DFT results

Q: What does r²SCAN give for Ba₂Ti₆O₁₃ (barium titanium oxide) in C2/m, monoclinic?
A: The total magnetic moment per atom is 0.0 μ_B/atom.

Task: estimate the r2SCAN+U+rVV10 result for CoH₆C₄O₆ in P2₁/c, monoclinic.
Answer: ΔE_f -0.9 eV/atom

Task: estimate the r²SCAN result for Ca₂SbF in Pmmn, orthorhombic.
Answer: cell volume per atom 25 Å³/atom

Task: estimate the r2SCAN+U+rVV10 result for BaCoSiO₄ in P6₃, hexagonal.
Answer: mass per unit volume 4.65 g/cm^3 and energy above the convex hull of competing phases 24 meV atom⁻¹